Computed values

Formula & Space group & Case & Functional & Remark & Result \\
\hline
Ta-Mn-In compound Ta$_{2}$MnIn & P4/mmm & - & PET-OMat-S (machine-learned potential) & - & shear modulus (Hill average) 54.50 GPa; Young's modulus (Hill average) 146.4 GPa; elastic constant C11 304.4 GPa; elastic constant C12 95.65 GPa; elastic constant C13 96.45 GPa; elastic constant C33 224.4 GPa \\
SeOCl2 & P21/m & - & rev-vdW-DF2 & doubtful: it relaxed to a cell whose proportions differ from the given one's by over 8% & shear modulus (Hill average) 7.25 GPa; Young's modulus (Hill average) 17.64 GPa; Poisson's ratio (Hill average) 0.217 \\
lithium tin iodide (Li$_{2}$SnI$_{4}$) & P1 & P1 atomic arrangement with 62% mixed pairs & PET-OMAD-S+D3(BJ) (machine-learned potential) & - & shear modulus (Hill average) 8.53 GPa; Young's modulus (Hill average) 22.53 GPa; highest zone-centre vibration of the computed cell 274.9 cm⁻¹; energy relative to the C2/m order 0.454 meV/atom; Poisson's ratio (Hill average) 0.321; longitudinal speed of sound in a polycrystal 2.536 km/s \\
barium nickel tin germanide (BaNiSnGe$_{2}$) & I4mm & - & SevenNet-l3i5 (machine-learned potential) & - & shear modulus (Hill average) 20.76 GPa; Young's modulus (Hill average) 55.91 GPa; elastic constant C11 88.79 GPa; elastic constant C12 49.35 GPa; elastic constant C13 46.58 GPa; elastic constant C33 83.67 GPa \\
sodium lithium chromium oxide (NaLi$_{2}$CrO$_{4}$) & I$\bar{4}$2m & - & MACE-MPA-0 (machine-learned potential) & - & shear modulus (Hill average) 20.66 GPa; Young's modulus (Hill average) 54.50 GPa; elastic constant C11 106.5 GPa; elastic constant C12 40.68 GPa; elastic constant C13 47.23 GPa; elastic constant C33 42.76 GPa \\
Hg3Zn3S2Se4 & Cm & - & Stillinger-Weber (force field) & - & shear modulus (Hill average) 26.06 GPa; Young's modulus (Hill average) 69.18 GPa; Poisson's ratio (Hill average) 0.327; longitudinal speed of sound in a polycrystal 3.897 km/s; transverse speed of sound in a polycrystal 1.975 km/s; elastic Debye temperature 227.2 K \\
TeS$_{2}$ & P$\bar{3}$m1 & - & r2SCAN+D3(BJ) & - & shear modulus (Hill average) 21.13 GPa; Young's modulus (Hill average) 52.08 GPa; energy relative to the P212121 structure -63.21 meV/atom; Poisson's ratio (Hill average) 0.232 \\
Ag-Cu compound Ag$_{2}$Cu$_{3}$ & I4/mmm & - & EAM (force field) & - & shear modulus (Hill average) 28.48 GPa; Young's modulus (Hill average) 79.01 GPa; elastic constant C11 156.6 GPa; elastic constant C12 84.55 GPa; elastic constant C13 111.9 GPa; elastic constant C33 121.2 GPa \\
calcium antimonide (CaSb$_{4}$) & P2$_{1}$/c & - & r2SCAN meta-GGA & - & shear modulus (Hill average) 12.57 GPa; Young's modulus (Hill average) 33.10 GPa; Poisson's ratio (Hill average) 0.317; longitudinal speed of sound in a polycrystal 3.132 km/s; transverse speed of sound in a polycrystal 1.621 km/s \\
magnesium copper fluoride (MgCu$_{2}$F$_{8}$) & I422 & - & PET-MAD-S 1.6 (machine-learned potential) & - & shear modulus (Hill average) 21.01 GPa; Young's modulus (Hill average) 55.88 GPa; elastic constant C11 61.37 GPa; elastic constant C12 51.58 GPa; elastic constant C13 34.17 GPa; elastic constant C33 148.7 GPa \\
Co-Ag-Cu compound Co$_{3}$AgCu$_{4}$ & Pmm2 & - & SevenNet-l3i5 (machine-learned potential) & - & shear modulus (Hill average) 50.77 GPa; Young's modulus (Hill average) 138.0 GPa; Poisson's ratio (Hill average) 0.359; longitudinal speed of sound in a polycrystal 5.035 km/s; transverse speed of sound in a polycrystal 2.363 km/s; elastic Debye temperature 343.1 K \\
Rb5RhSeO2 & P4/mmm & - & r2SCAN meta-GGA & - & shear modulus (Hill average) 10.75 GPa; Young's modulus (Hill average) 27.91 GPa; elastic constant C11 41.97 GPa; elastic constant C12 7.36 GPa; elastic constant C13 13.62 GPa; elastic constant C33 58.95 GPa \\
Zn-Cu-In compound ZnCu$_{4}$In & F$\bar{4}$3m & - & PET-OMat-S (machine-learned potential) & - & shear modulus (Hill average) 37.13 GPa; Young's modulus (Hill average) 99.45 GPa; elastic constant C11 142.6 GPa; elastic constant C12 83.36 GPa; elastic constant C44 43.21 GPa; Poisson's ratio (Hill average) 0.339 \\
uranium gold arsenide (UAuAs$_{2}$) & P4/nmm & - & PET-OMat-S (machine-learned potential) & - & shear modulus (Hill average) 18.68 GPa; Young's modulus (Hill average) 52.64 GPa; elastic constant C11 137.7 GPa; elastic constant C12 104.6 GPa; elastic constant C13 64.53 GPa; elastic constant C33 130.7 GPa \\
calcium chloride (CaCl$_{2}$) & Pnma & - & HSE06 hybrid DFT & - & shear modulus (Hill average) 7.43 GPa; Young's modulus (Hill average) 18.61 GPa; Poisson's ratio (Hill average) 0.253; longitudinal speed of sound in a polycrystal 3.338 km/s; transverse speed of sound in a polycrystal 1.920 km/s; elastic Debye temperature 203.2 K \\
V-Mo compound V$_{5}$Mo$_{4}$ & P$\bar{3}$m1 & - & PET-OMat-S (machine-learned potential) & - & shear modulus (Hill average) 43.08 GPa; Young's modulus (Hill average) 121.0 GPa; elastic constant C11 265.3 GPa; elastic constant C12 171.1 GPa; elastic constant C13 194.6 GPa; elastic constant C33 248.6 GPa \\